DFT results

Si vacancy with added H near the interface of HfO2/SiO2 on Si(001), 3.0 Å below the upper SiO2/Si(001) interface (interface 1), in the Si / r²SCAN (remark: one site in one model; the same calculation in HSE06 missed its lab check) / thermodynamic charge-state transition energy (+1/0) from the top of the silicon valence band: 0.02 eV / thermodynamic charge-state transition energy (0/-1) from the top of the silicon valence band: 0.53 eV
O vacancy with added 2 H near the interface of SiO2 on Si(001) (model 2), d_int = 1.4 Å (in a-SiO2, from interface #1) / r²SCAN (remark: one site in one model; a metastable level in HSE06; the passivant doesn't stay bonded at the defect; the same calculation in HSE06 missed its lab check) / thermodynamic charge-state transition energy (+2/+1) from the top of the silicon valence band: 0.27 eV